When TcLi2F6 [P-31m, No. 162] is calculated with r²SCAN+rVV10, the D_calc is 4.07 g/cm3, the decomposition energy ΔE_d (compound minus competing phases) is -85 meV per atom and the atomisation energy per atom is 4.56 eV atom⁻¹.
When the (11-2) face of Fe2Ca11N10 [Cm, No. 8] is calculated with r²SCAN (remark: may be polar), the surface energy σ is 0.87 J m-2.
We ran an optimally tuned hybrid with spin-orbit coupling on Au2Ga2TeS3 [C2] and found that its calculated band-gap energy is 1.82 eV.
When double perovskite barium magnesium tungstate is calculated with DD-RSH-CAM with spin-orbit coupling, the calculated excess of the smallest direct bandgap over the fundamental bandgap at the DD-RSH-CAM level is 0.06 eV.
When Mo2Tl2TeO9 [P21/c, No. 14] is calculated with HSE, the calculated band-gap energy is 3.15 eV.
When silver replacing zinc in ZnCu2SiTe3S [Cm, No. 8] is calculated with the study of a defect (r²SCAN, against HSE06's band edges), the E_form (mid-gap Fermi level, growth conditions favoring the defect) is -0.15 eV and the mid-gap defect formation energy minimised over sites and allowed chemical potentials is -0.15 eV.
We ran HSE06+D3 on (NH4)8Si(TeBr6)3Br6 [Pm-3m] and found that its formation enthalpy is -0.57 eV atom⁻¹.
When Co4Y3B4N3 [I4/mmm, No. 139] is calculated with r²SCAN, the mean atomic volume is 10.8 Å³ per atom.
We ran r²SCANh on Sr16Ge7O32C [P1, No. 1] (no spin) and found that its formation enthalpy is -2.71 eV atom⁻¹.
When CdGaBO4 [I-4] is calculated with HSE06 (on a learned potential's structures, which DFT didn't relax again where its forces were small, with any size correction from that potential's own relaxations, and in HSE06's lattice), the HSE06 migration barrier of interstitial Cu along the lowest-energy path is 1.406 eV.
When Pb3ZnNb2O9 [Cm] is calculated with r²SCAN, the net magnetic moment μ is 0.00 Bohr magnetons per atom.
When the (101) face of Cu9CaSi2 [I41/amd, No. 141] is calculated with r²SCAN, the surface energy σ is 1.45 J m-2.